Calculated properties

compound  case  functional  remark  ¹¹⁵In nuclear quadrupole coupling constant (C_Q) [MHz]  electric field gradient asymmetry parameter
amorphous InGaZnO4 of low density (4.75 g/cm³)  In atom (bonded to 6 O; 3.55 Å from the defect) at an O vacancy holding two H (charge 0; as two H on metals; the missing O was bonded to 1 In, 1 Ga and 1 Zn; nearest metals Ga at 2.0 Å, Zn at 2.2 Å, In at 2.2 Å, Ga at 3.0 Å and Zn at 3.7 Å)  DFT-r2SCAN  such values missed their lab check, which had only other elements; a learned potential made the glass  -185  0.76